Calculated properties

Sr3Ag2In4 (space group C2/m) by r2SCAN -> reflection dip wavelength λ_dip 410 nm, reflectivity at the dip 44 %
rhombohedral CaPdAu2Ga4 (space group R-3m) by r2SCAN -> reflection dip wavelength λ_dip 740 nm, reflectivity at the dip 69 %
tetragonal Sr2IrZn3Sn4 (space group P-4m2) by r2SCAN -> reflection dip wavelength λ_dip 390 nm, reflectivity at the dip 46 %
orthorhombic CaZn2Ga (space group Amm2) by r2SCAN -> reflection dip wavelength λ_dip 570 nm, reflectivity at the dip 60 %
orthorhombic Sr3Si5 (space group Fdd2) by r2SCAN -> reflection dip wavelength λ_dip 460 nm, reflectivity at the dip 38 %
tetragonal CaMg4Si2 (space group P42/mnm) by r2SCAN -> reflection dip wavelength λ_dip 410 nm, reflectivity at the dip 55 %
tetragonal Sc2ZrRh3 (space group P4/mmm) by r2SCAN -> reflection dip wavelength λ_dip 440 nm, reflectivity at the dip 32 %
tetragonal Y2Cu4GaAl3 (space group P-4m2) by r2SCAN -> reflection dip wavelength λ_dip 530 nm, reflectivity at the dip 35 %
Ca4InBi (space group P4/mmm) by r2SCAN -> reflection dip wavelength λ_dip 460 nm, reflectivity at the dip 35 %
trigonal La2Ni3PdGa2 (space group P3m1) by r2SCAN -> reflection dip wavelength λ_dip 690 nm, reflectivity at the dip 50 %
tetragonal Hf2GaAs3 (space group P-4m2) by r2SCAN -> reflection dip wavelength λ_dip 570 nm, reflectivity at the dip 40 %
hexagonal BaCu (space group P63/mmc) by r2SCAN+rVV10 -> reflection dip wavelength λ_dip 440 nm, reflectivity at the dip 37 %
Sr2LaMn2O7 (space group I4/mmm) by r2SCAN+U -> reflection dip wavelength λ_dip 510 nm, reflectivity at the dip 10 %
Mg12InSn3 (space group P4/mmm) by r2SCAN -> reflection dip wavelength λ_dip 740 nm, reflectivity at the dip 63 %
tetragonal TiV4Mn5 (space group P4/mmm) by r2SCAN -> reflection dip wavelength λ_dip 530 nm, reflectivity at the dip 47 %
TaWZn4 (space group F-43m) by r2SCAN -> reflection dip wavelength λ_dip 580 nm, reflectivity at the dip 47 %
orthorhombic Ag4AuZn8 (space group Pmm2) by r2SCAN -> reflection dip wavelength λ_dip 660 nm, reflectivity at the dip 72 %
cubic CaYCuZn (space group F-43m) by r2SCAN -> reflection dip wavelength λ_dip 570 nm, reflectivity at the dip 32 %
fcc cerium by r2SCAN -> reflection dip wavelength λ_dip 610 nm, reflectivity at the dip 71 %
tetragonal MgNbIr2 (space group I4/mmm) by r2SCAN -> reflection dip wavelength λ_dip 640 nm, reflectivity at the dip 51 %
cubic NiSbSe (space group P213) by r2SCAN -> reflection dip wavelength λ_dip 570 nm, reflectivity at the dip 46 %
tetragonal LaPd2SnAs (space group P4/nmm) by r2SCAN -> reflection dip wavelength λ_dip 400 nm, reflectivity at the dip 37 %
monoclinic NiZrSe2 (space group P2/m) by r2SCAN -> reflection dip wavelength λ_dip 490 nm, reflectivity at the dip 39 %
hexagonal SrZnGe (space group P-6m2) by r2SCAN -> reflection dip wavelength λ_dip 450 nm, reflectivity at the dip 29 %